Computed values

InSc2B3 in P-3m1, #164 by DFT-r2SCAN => heat of formation -0.7 eV per atom
Pt3Re in R-3m, #166 by DFT-r2SCAN => heat of formation -0.1 eV per atom
SrNbF6 in R-3m by DFT-r2SCAN => heat of formation -3.6 eV per atom
Bi3GeVMoO12 in Cc, #9 by DFT-r2SCAN => heat of formation -1.9 eV per atom
Zn3CdMgSe5 in R3m, #160 by r2SCAN+rVV10 => heat of formation -0.9 eV per atom
Rh2Mn2Sb in P4/nmm, #129 by DFT-r2SCAN => heat of formation -0.5 eV per atom
TcSn4Ti14CeO40 in P1, #1 by DFT-r2SCAN => heat of formation -2.9 eV per atom
Mg3B14C6N8 in P-3, #147 by DFT-r2SCAN => heat of formation -0.7 eV per atom
Na2PbSnS3O12 in P213, #198 by DFT-r2SCAN => heat of formation -1.7 eV per atom
MnFeCoSi in F-43m by DFT-r2SCAN => heat of formation -0.3 eV per atom
LiNi3W4O16 in P-1 by r2SCAN+U => heat of formation -1.9 eV per atom
GaSe in P-3m1, #164 by vdW-DF-cx => heat of formation -0.5 eV per atom [measured: GaSe (phase not stated): formation enthalpy -145 kJ/mol, or -0.7514 eV/atom (single crystal, 298.15 K, combustion and synthesis calorimetry)]
Al3Ir4KGe in P4/nmm, #129 by r2SCAN+rVV10 => heat of formation -0.8 eV per atom
Y2Se3 in Pnma, #62 by r2SCAN+rVV10 => heat of formation -2.2 eV per atom
In5Zn7N8 in P3m1, #156 by DFT-r2SCAN => heat of formation 0.0 eV per atom
CdHg3K8Te4 in Pm-3m, #221 by r2SCAN+rVV10 => heat of formation -0.9 eV per atom
InNO4HF in C2/m, #12 by HSE06+D3 => heat of formation -1.1 eV per atom
Al2Mn3B2 in Cmmm, #65 by DFT-r2SCAN => heat of formation -0.3 eV per atom
In12Tl2Mg5Si5Sb4P20 in I-42m, #121 by DFT-r2SCAN => heat of formation -0.4 eV per atom
Cu2LaKSb2S6 in Pmn21, #31 by r2SCAN+rVV10 => heat of formation -1.0 eV per atom
Hf2Zr3Si3 in P63/mcm by DFT-r2SCAN => heat of formation -0.8 eV per atom
NaAlSiSe4 in I-4 by DFT-r2SCAN => heat of formation -0.9 eV per atom
Sn6Pd6Zr5Sb3 in P2221, #17 by DFT-PBEsol => heat of formation -0.6 eV per atom
Li2ZnSnS4 in Pc by DFT-r2SCAN => heat of formation -1.1 eV per atom
SnAl4CaSi4O16 in P-3, #147 by r2SCAN+rVV10 => heat of formation -3.1 eV per atom
TiHf5C6 in C2/m, #12 by DFT-r2SCAN => heat of formation -1.0 eV per atom
Zr3Si2As4 in Pnma by DFT-r2SCAN => heat of formation -0.9 eV per atom
ScNdSrGeO6 in Pc, #7 by DFT-r2SCAN => heat of formation -3.2 eV per atom
Ti4AcLa3O14 in R-3m, #166 by r2SCAN+U => heat of formation -3.6 eV per atom
PbK2I4 in Cmmm, #65 by HSEsol => heat of formation -1.2 eV per atom
NiTi7V7O28P in P1, #1 by r2SCAN+U => heat of formation -2.8 eV per atom
Lu3Ni25 in P3m1 by DFT-r2SCAN => heat of formation -0.2 eV per atom